With SevenNet-l3i5 (machine-learned potential), we obtain for LaMnRuSi2 (I-4m2) (+3% uniaxial strain along [100]) an E(ε) − E(0) of 5.383 meV/atom and a longitudinal stress in uniaxial tension (+) or compression (−) of 3.307 GPa.
With PET-MAD-S 1.6 (machine-learned potential), we obtain for Pb3ZrTi2O9 (Pmm2, No. 25) (+1% biaxial strain in the (001) plane) an E(ε) − E(0) of 1.611 meV/atom and a ⟨σ_∥⟩ (tension positive) of 1.960 GPa.
Calculations on wurtzite indium arsenide (+1% biaxial strain in the (11-20) plane) with PBE+D3 yield an E(ε) − E(0) of 1.738 meV/atom and a ⟨σ_∥⟩ (tension positive) of 0.978 GPa.
Calculations on WMoN2 (Cc, No. 9) (+0.5% biaxial strain in the (010) plane) with MACE-MPA-0 (machine-learned potential) (remark: doubtful) yield an E(ε) − E(0) of 1.303 meV/atom and a ⟨σ_∥⟩ (tension positive) of 4.181 GPa.
With SevenNet-0 (machine-learned potential), we obtain for lithium beryllium silicate (Li2BeSiO4) (C222_1, No. 20) (-1.5% biaxial strain in the (001) plane) an E(ε) − E(0) of 1.908 meV/atom and a ⟨σ_∥⟩ (tension positive) of -2.178 GPa.
With SevenNet-0+D3(BJ) (machine-learned potential), we obtain for Mo2SSe3 (P3m1, No. 156) (+1.5% biaxial strain in the (0001) plane) an E(ε) − E(0) of 5.818 meV/atom and a ⟨σ_∥⟩ (tension positive) of 3.166 GPa.
With PET-OMat-S+D3(BJ) (machine-learned potential), we obtain for demicheleite-(Br) (bismuth sulfobromide) (Pnma, No. 62) (+2.4% uniaxial strain along [010]) an E(ε) − E(0) of 2.145 meV/atom and a longitudinal stress in uniaxial tension (+) or compression (−) of 1.037 GPa.
With DFT (PBEsol), we obtain for zinc-blende gallium antimonide (F-43m, No. 216) (+3% biaxial strain in the (001) plane, other dimensions held) an E(ε) − E(0) of 16.46 meV/atom and a ⟨σ_∥⟩ (tension positive) of 3.035 GPa.
With DFT (LDA), we obtain for B2NP (R3m, No. 160) (+2% biaxial strain in the (0001) plane) an E(ε) − E(0) of 11.02 meV/atom and a ⟨σ_∥⟩ (tension positive) of 10.13 GPa.
With DFT (r2SCAN), we obtain for a 2D form of HfSTe (+0.75% biaxial strain in its plane) an E(ε) − E(0) of 1.320 meV/atom and a mean in-plane 2D stress (positive = tensile) of 0.823 N/m.
Calculations on 4H-germanium (+2.25% biaxial strain in the (0001) plane) with Tersoff (force field) yield an E(ε) − E(0) of 12.60 meV/atom and a ⟨σ_∥⟩ (tension positive) of 3.807 GPa.
With DFT (r2SCAN), we obtain for InGa2AlSb4 (R3m, No. 160) (-1.5% biaxial strain in the (0001) plane) an E(ε) − E(0) of 5.065 meV/atom and a ⟨σ_∥⟩ (tension positive) of -1.778 GPa.